Calculated properties

Q: What does SCAN give for Ni1 Sn1 (P6₃/mmc) (at the lattice parameters of IrSn)?
A: The total magnetic moment per atom is 0.05 μ_B/atom.